DFT results

crystal & space group & case & theory & remark & result \\
\hline
Ga$_4$Ca & No. 12 & - & PBE & - & average distance from Ga to its 5 nearest neighbors 2.646 angstrom \\
tetragonal iron hemiboride & No. 140 & (101) slab, 8.0 Å slab & PBEsol & - & γ$_{surf}$ 3.1 J/m^2 \\
Mo$_3$WSe$_4$Te$_4$ & No. 6 & neutral vacancy on the Te sublattice (site 2 of 4), 24-atom simulation cell, with respect to the elemental phases & optB88-vdW & doubtful: it includes the strain energy of another functional's geometry & formation energy E$_f$ 2.4 eV \\
Co$_2$TaTiSi$_2$ & No. 31 & (100) slab, 3.6 Å slab & PBE & - & N(E) within ~0.2 eV of E$_F$ 0.953 states/eV per atom \\
Cu$_2$AgNi & No. 99 & (110) slab, 5.7 Å slab & r2SCAN & - & E$_{vac}$ − E$_F$ 4.7 eV \\
NbTa & No. 65 & (010) slab, 4.6 Å slab & optB88-vdW & doubtful: it includes the strain energy of another functional's geometry & γ$_{surf}$ 2.4 J/m^2 \\
Ga$_5$Mo$_2$ & No. 127 & - & PET-OMat-S (machine-learned potential) & - & lowest zone-center optical phonon frequency (negative if imaginary) 24.71 cm^-1 \\
metallic rhodium & - & (110)-oriented film, roughly 13 angstroms thick & PBEsol & - & E$_{vac}$ − E$_F$ 4.8 eV \\
MoC & - & (10-10) film, about 10 Å thick & r2SCAN & - & N(E) within ~0.2 eV of E$_F$ 0.382 states/eV per atom \\
Pb2ZrTiO6 & P4mm & P substituting for O (next to 1 Zr), 16.7% P & PBE & - & cell length a 5.553 angstrom; cell parameter along the c axis 5.500 angstrom; average distance from the dopant site to its nearest neighbor 2.575 angstrom; relative change in mean atomic volume 18.92 % \\
zinc monoxide & - & (10-10)-oriented film, ~11 Å thick, outermost Zn replaced by Cu & PBE & - & N(E) within ~0.2 eV of E$_F$ 0.325 states/eV per atom; spin polarization near E$_F$ -33.47 %; largest atomic spin magnetic moment 0.398 μ_B \\
Cu$_4$PtY & No. 216 & - & PBE & - & N(E) within ~0.4 eV of E$_F$ 0.484 states/eV per atom \\